Simulation summary

Q: What does HSE06 on r²SCAN geometries give for an In atom (bonded to 5 O at 2.06 to 2.24 Å) in low-density non-crystalline InGaZnO<sub>4</sub> (mass density 5.53 g/cm³) (defect-free, quenched sample 6) (remark: such values missed their lab check, which had only other elements; a learned potential made the glass)?
A: The ¹¹⁵In quadrupolar coupling constant C_Q is 189 MHz.